Computed values

rhodium silicide (space group Pnma), freestanding 1.28-nm-thick (001)-oriented thin film, [100] transport at 300 K, 16 atomic layers, two Si-terminated surfaces with an as-cut outer Si–Rh interlayer distance of 0.93 Å / r2SCAN (remark: not checked against measurements) / width-normalized ballistic conductance: 2.78 G₀/nm / conductance per unit cross-section in the ballistic limit: 0.169 ×10¹⁵ S/m² / per-area ballistic conductance ratio (G/A)/(G/A)_bulk: 1.44 / σ/σ_bulk (same constant τ): 1.60
4H-SiC (space group P63mc), C on Si's site next to F on C's site, 4H polytype, charge 0, spin 1/2, on the hexagonal site of Si and the quasi-cubic site of C, about Cs symmetry, nucleus: F with 1 Si at 1.62 Å, part of the defect, 2.4 Å from the atom with the most spin / DD-PBE0 on HSE06 geometries / a_iso(¹⁹F): 49.2 MHz / anisotropic hf coupling A_aniso of ¹⁹F (A∥ = A_iso + 2A_aniso): 13.5 MHz / N↑ − N↓ in the atom's Voronoi cell: 0.014 electrons
a Si dangling bond (backed by two Si and one O) with added O near the interface of HfSiO4 on Si(001), 0.6 Å into the Si from interface 2, the lower (001) face of Si against HfSiO4 / HSE06 (remark: one site in one model; shallow levels aren't counted; a lower structure may be missing; the passivant also bonds to other atoms; includes a wider rearrangement of the stack) / stable defect charge state q from VBM to CBM of Si: -1 e
zircon (ZrSiO₄), defect pair of substitutional N on the O site and substitutional La on the Zr site, lowest-energy configuration for each charge state / r2SCAN (remark: the pair may not be bound; not checked against measurements) / trace of the relaxation volume tensor for q = -2, EF at the VBM: 21.5 Å³ / relaxation volume for q = -2, EF at the CBM: 12.7 Å³ / ∂E^f/∂ε_biax, (001) plane, tensile ε > 0, q = -2, EF = VBM: -350 meV/% / strain sensitivity of the defect formation energy under [100] uniaxial tensile stress, signed minimum over orientations (q = -2, Fermi level at VBM): -170 meV/% / max ∂E_form/∂ε for [100] uniaxial stress, tension positive, maximum taken over orientations, charge state q = -2, εF = VBM: -165 meV/%
NH₂ on the AlN(0001) surface with 3/4 ML OH and 1/4 ML H₂O on the top Al atoms, non-dissociative adsorption, θ = 1.00 nm⁻² / r²SCAN+rVV10 (remark: the slab has an unscreened polarization field; the surface is metastable, as it has a lower form) / d_min(H···N) for O-H···N hydrogen bonds donated by the surface: 1.41 Å / largest N-H bond length change upon adsorption: -0.011 Å
In vacancy decorated with 3 H atoms near the amorphous HfO₂/amorphous In₂O₃ interface, depth in a-In₂O₃ = 3.0 Å, relative to interface 1 / HISS (remark: one site in one model; shallow levels aren't counted; includes a wider rearrangement of the stack) / equilibrium trap charge state with EF at Ev of a-In₂O₃: 6 e / q(EF = E_CBM), a-In₂O₃: 0.00 e
HZO (space group Pc), defect pair of substitutional Y on the Zr site and substitutional Ta on the Hf site, polar orthorhombic phase, Hf and Zr in alternate (001) planes, charge +1, spin 1/2, about C1 symmetry, nucleus: Zr with 7 O at 1.98 to 2.32 Å, 3.1 Å from the atom with the most spin / HSE06 (remark: a lower, rearranged state exists; the isotropic part is numerically unsure by about 3 MHz; the isotropic part lacks core polarization) / zirconium-91 principal hyperfine coupling (smallest in magnitude): 2.56 MHz / intermediate-magnitude principal value of the ⁹¹Zr hyperfine tensor: 3.32 MHz / zirconium-91 principal hyperfine coupling (largest in magnitude): 3.50 MHz
initially bare GaN(10-10), after adsorbing 4.1 HBr per nm², removal of one surface atom as GaBr3(g), 0.99 nm² cell / HSE06//r²SCAN+rVV10 (remark: not checked against measurements; an upper bound) / lowest-energy removal cost among the sites examined, any ligands taken off the surface: 8.07 eV
bare Mo(110), ordered monolayer of the sulfonic acid C6H6O3S (R-SO3H → RSO3* + ½ H2, R = phenyl), 4.77 molecules per nm², 2 per cell / rev-vdW-DF2 (remark: this kind of calculation missed its lab check) / SAM thickness (uncoated surface's top atom to molecules' top atom, H atoms excluded): 7.2 Å
H at an interstitial site in amorphous Al-Sn-Zn oxide (Al:Sn:Zn = 1:2:4 at. ratio), EF − E_CBM = 0, Δμ = 0 with respect to ½H₂ / DD-PBE0 (remark: a learned potential made the glass; not checked against measurements; some of its traps are shallow in r2SCAN, and may ionise in a larger cell) / standard deviation of the formation energy over sites, charge state -1: 0.42 eV
bixbyite In2O3 (space group Ia-3), C on O's site, charge +3, spin 1/2, about C1 symmetry, nucleus: In with 5 O at 2.09 to 2.18 Å, 4.19 Å from the atom with the most spin / HSE06 (remark: this charge is never the stable one; the isotropic part lacks core polarization) / smallest-magnitude principal value of the ¹¹⁵In hyperfine tensor: 54.3 MHz / ¹¹⁵In A-tensor principal component (middle in magnitude): 54.5 MHz / largest-magnitude principal value of the ¹¹⁵In hyperfine tensor: 60.5 MHz
non-crystalline In–Ga–Zn oxide with [In]:[Ga]:[Zn] = 1:3:6, H atom (neighbours Ga at 1.59 Å (which has 3 O), Ga at 2.09 Å (3 O); nearest O at 2.56 and 2.56 Å) at an O vacancy holding one H (charge 0; as H on metal; the missing O was bonded to 2 Ga and 2 Zn; nearest metals Ga at 1.8 Å, Ga at 2.1 Å, Zn at 2.5 Å, Zn at 2.9 Å and Zn at 2.9 Å) / HSE06 on r²SCAN geometries (remark: not checked against measurements; a learned potential made the glass; this form is never the stable one in HSE06) / ¹H isotropic hyperfine parameter a: 23.5 MHz / smallest-magnitude principal value of the ¹H hyperfine tensor: 18.1 MHz / ¹H A-tensor principal value (middle by absolute value): 19.0 MHz / largest-magnitude principal value of the ¹H hyperfine tensor: 33.3 MHz
the sublimation 1/2 In2(hmds)4Cl2(s) → InC12ClH36N2Si4(g), molecular crystal, space group P-1, 2 formula units per primitive cell / rev-vdW-DF2 (remark: this method missed its lab check on differences between like compounds; this functional's sublimation energies depend on the pseudopotentials) / E_sub (no ZPE or thermal corrections): 139.5 kJ mol⁻¹ / enthalpy of sublimation at 298 K, estimated as the static sublimation energy minus 2RT: 134.5 kJ mol⁻¹
beta-silicon nitride (space group P6₃/m), Zn at an interstitial site, 1 × 10²⁰ neutral defects per cubic centimeter / PBEsol (partly with r²SCAN force constants) + T-matrix and Boltzmann transport (remark: the same calculation in r2SCAN missed its lab check; this method makes the pure crystal's conductivity far too high; rough, as an atom is too loosely held to be harmonic) / average phonon-defect scattering rate at 2 THz: 1.8 ns⁻¹ / average phonon-defect scattering rate at 3 THz: 20 ns⁻¹ / average phonon-defect scattering rate at 4 THz: 43 ns⁻¹ / average phonon-defect scattering rate at 6 THz: 57 ns⁻¹ / average phonon-defect scattering rate at 8 THz: 85 ns⁻¹ / average phonon-defect scattering rate at 12 THz: 110 ns⁻¹
bare Ag(111) surface, ordered monolayer of the alkyne C10H18 (R-C≡CH → RCC* + ½ H2, R = octyl) / BEEF-vdW on rev-vdW-DF2 geometries (remark: not checked against measurements; a small difference, which magnifies errors) / reaction energy per additional molecule as coverage goes from 3.97 to 4.63 nm⁻² (negative if favourable): -0.4 eV / reaction energy per additional molecule as coverage goes from 4.63 to 5.56 nm⁻² (negative if favourable): -0.6 eV
interstitial-type O defect near the boundary of non-crystalline Al₂O₃ on non-crystalline InGa₃Zn₂O₈, 2.2 Å deep in amorphous InGa₃Zn₂O₈ measured from interface 1, +2 state with 1 Al, 1 In and 1 Zn neighbours, -2 state with 2 Al, 1 Ga and 1 Zn neighbours / HISS (remark: one site in one model; a metastable level in HSE06; the defect moves or rebonds away from this site; not converged with the cell's size; the same calculation in HSE06 missed its lab check) / thermodynamic transition level ε(+2/+1) relative to the valence band maximum of amorphous InGa₃Zn₂O₈: 1.93 eV
otherwise clean GaP(110), reaction PH3(g) + Cl* → PH2* + HCl(g) (exchange with a surface group; the molecule's H atom bonds to the surface group's Cl atom, and the rest of the molecule stays on the surface) at a surface Ga atom, a neighbouring P bears H, 1.25 nm² cell / r²SCAN+rVV10 (remark: its k-points omit Γ, so the gap may be too wide) / highest occupied level of the slab relative to the vacuum level before the reaction: -6.01 eV / E_LUMO − E_vac of the slab before reaction: -4.10 eV / position of the slab's highest filled level on the vacuum scale following the reaction and release of any volatile product: -5.70 eV / slab LUMO energy relative to vacuum after the reaction step (any gaseous product removed): -3.94 eV
corundum (alumina), defect pair of substitutional Mg on the Al site and substitutional Ge on the Al site, defect charge +1, electron spin 1/2, point symmetry ~C1 / PBEsol on HSE06 geometries (remark: HSE06, which gave the structure, may spread the hole too far) / total spin population on the Al atoms: 0.00 electrons / total spin population on the Ge atoms: 0.00 electrons / total spin population on the Mg atoms: 0.00 electrons / total spin population on the O atoms: 1.00 electrons
N_O near the SiO₂/Al₀.₂₅Ga₀.₇₅N polar-face interfaces, depth 2.5 Å in a-SiO₂ from interface 2 with the N face (0001̄) of Al₀.₂₅Ga₀.₇₅N, site with 2 Si neighbours / TASK (remark: one site in one model; shallow levels aren't counted; includes a wider rearrangement of the stack; a more oxidized form may be more stable) / equilibrium trap charge state with the Fermi level at Ev of Al₀.₂₅Ga₀.₇₅N: 3 e / most stable defect charge when the Fermi energy is at the bottom of the Al₀.₂₅Ga₀.₇₅N conduction band: -1 e
dimer-reconstructed Si₀.₅Ge₀.₅(100) bearing OH on Si and H on Ge in all dimers, in an alternating left-right pattern along the row, C atom (in C11H24N3Zr; bonded to H, 2 C and Zr; one of 5 alike) of reacted ZrCp(NMe2)3 (turned into C11H24N3Zr (with H from the slab, on O)), adsorbed at a surface density of 0.82 × 10¹⁴ per cm² / r²SCAN on r²SCAN+rVV10 geometries (remark: one random arrangement of the alloy; other products may be lower) / Bader atomic charge q(C) in the electronic ground state: -0.08 e / Bader charge on C in the core-hole state, including the charge of the hole: -1.26 e / screening electrons gained by the adsorbate with the core hole (Bader count, which overstates charge transfer): 0.12 / difference between the highest and lowest initial-state C 1s shifts of like atoms: 0.05 eV
reaction 1/2 [CoCl2]2(g) + 5/2 SiH4(g) → CoSi2(s) + 1/2 SiCl4(g) + 5 H2(g) / RPBE//rev-vdW-DF2 (remark: this method missed its lab check, putting depositions too far uphill) / electronic energy of reaction: -3.03 eV / thermodynamic driving force as ΔG of reaction at 200 °C, each gas at 1 bar: -4.09 eV / thermodynamic driving force as ΔG of reaction at 300 °C, each gas at 1 bar: -4.28 eV / thermodynamic driving force as ΔG of reaction at 400 °C, each gas at 1 bar: -4.49 eV
monoclinic zirconia, defect pair of substitutional Cl on the O site and substitutional Ca on the Zr site, lowest-energy configuration for each charge state / r2SCAN (remark: not checked against measurements) / min eig(Pij), elastic dipole tensor, q = -1, EF − E_VBM = 0 (positive for expansion): 3.6 eV / P2 (principal elastic dipole components ordered P1 ≤ P2 ≤ P3, positive = expansive), q = -1, EF = E_VBM: 14.9 eV / elastic dipole tensor, max. principal value (q = -1, EF at VBM, > 0 for expansion): 30.1 eV
atomic I adsorbed on Ru(0001) precovered with 1.9 (EtCp) per nm², 1.59 nm² cell / r²SCAN+rVV10//rev-vdW-DF2 (remark: the same calculation in rev-vdW-DF2 missed its lab check on clean surfaces; the clean surface's cell may differ in width) / weakening of adsorption relative to the clean surface (positive if weaker): 0.12 eV
amorphous In-Ga oxide (In:Ga = 1:5), O atom (bonded to 3 Ga; 2.72 Å from the defect) at an O vacancy with one H 2.9 Å away (charge -1; as H on metal; the missing O was bonded to 4 Ga; the metals nearest to the vacant site are Ga at 1.4 Å, Ga at 1.5 Å, Ga at 2.4 Å, Ga at 3.5 Å and Ga at 3.8 Å) / HSE06 on r²SCAN geometries (remark: such values missed their lab check; a learned potential made the glass; metals trap two of the electrons, and in HSE06 such forms are almost never as stable as charge +1) / ¹⁷O quadrupole coupling C_Q (eQV_zz/h): 6.17 MHz
SiHCl₃ adsorbed on the Cl-precovered (8.5 nm⁻²), Co/Si-terminated CoSi(100) surface, A = 1.17 nm² / optB88-vdW//rev-vdW-DF2 (remark: the same calculation in rev-vdW-DF2 missed its lab check on clean surfaces; the surface itself rearranges) / Ead (negative = bound): -0.48 eV
A-type lanthanum oxide, substitutional Sb on the La site, charge +1, spin 1/2, about C3v symmetry, nucleus: O with 4 La at 2.35 to 2.48 Å, 3.99 Å from the atom with the most spin / HSE06 (remark: this charge is never the stable one) / ¹⁷O HFC principal value Aii (lowest in magnitude): -0.53 MHz / intermediate-magnitude principal value of the ¹⁷O hyperfine tensor: -0.53 MHz / largest-magnitude principal value of the ¹⁷O hyperfine tensor: -4.12 MHz / core contribution to the ¹⁷O Fermi contact term: 0.90 MHz
initially bare Cu(100), after adsorbing 7.9 F per nm², reaction 1/2 F2(g) → F(surface), 1.01 nm² cell / rev-vdW-DF2//r²SCAN+rVV10 (remark: r2SCAN+rVV10 missed its lab check) / coverage-averaged reaction energy, 0 → this coverage: -2.90 eV / coverage-averaged reaction energy, 3.9 nm⁻² → this coverage: -2.85 eV
amorphous In-Zn-O with In:Zn = 5:1, O atom (neighbours In at 2.10 Å (which has 5 O), In at 2.14 Å (5 O), In at 2.19 Å (5 O); 3.18 Å from the defect) at an O vacancy (charge +2; the missing O was bonded to 3 In; nearest metals In at 2.3 Å, In at 2.5 Å, In at 3.2 Å, In at 3.6 Å and In at 3.7 Å), broadening = 1 eV, energy calibrated to expt. ZnO peak / r²SCAN with half a core hole (remark: such values missed their lab check; a learned potential made the glass; includes a lasting rearrangement of the glass) / position of the 5th of 5 absorption peaks at the O K edge: 545.2 eV
O vacancy holding one H in amorphous In-Hf oxide (In:Hf = 5:1), charge -1, H coordinated by In at 1.83 Å and Hf at 2.09 Å, nearest-neighbour O of H at 2.32 Å / r2SCAN (remark: a learned potential made the glass; this method's wavenumbers just missed their lab check) / ω_max of H (harmonic): 1571 cm^-1 / Bader atomic charge of H: -0.53 e
orthorhombic (Pca2_1) ZrO₂(001) ferroelectric capacitor with Pt(111) electrodes at zero bias, 8 cation layers thick, fcc Pt strained to match the film, abrupt interfaces, single domain, polarization referenced to cubic fluorite / RPBE on r²SCAN+rVV10 geometries (remark: not checked against measurements; the electrode is strained by up to 5.3%; an electrode reconstructed) / out-of-plane E-field in the film (negative if depolarizing): 2.3 MV/cm
2nd TS of Ga-Sb scission in GaSb wet etching (etchant H₃PO₄, water solvent, cluster model GaCl₂(H₂O)-SbH₂), 3 further explicit waters, etchant at 1 mol/L, a path on which the metal first binds the new group; at this point: 2 H transfers / B3LYP-D4/C-PCM / distance between the central Ga and the leaving Sb: 2.620 Å / imaginary frequency magnitude: 714 cm^-1
heterostructure of SiO₂ on 4H-SiC with (11̄00) substrate orientation, interstitial H (charge +1; 1.3 Å into the amorphous SiO2 from the interface; nearest its centre are H at 0.0 Å, O at 1.0 Å and O at 1.5 Å) in a stack / PBEsol on HSE06 geometries (remark: atoms' shifts narrowly missed their lab check; one small model of the interface) / initial-state contribution to the defect-induced Si 2p binding-energy shift of an atom 2.7 Å from the defect's center: 0.93 eV / initial-state contribution to the defect-induced O 1s binding-energy shift of an atom 2.7 Å from the defect's center: 0.72 eV / change in O 1s binding energy on introducing the defect (initial-state model, 2-atom average at 3.1 Å from the defect centre): 0.73 eV / initial-state contribution to the defect-induced C 1s binding-energy shift of an atom 3.3 Å from the defect's center: 0.61 eV / initial-state contribution to the defect-induced O 1s binding-energy shift ΔEB of an individual atom 3.3 Å from the defect center (algebraically lower of 2 distinct shifts at that distance): 0.45 eV / initial-state O 1s BE shift due to the defect for the atom with the higher of 2 distinct values 3.3 Å from its center: 0.51 eV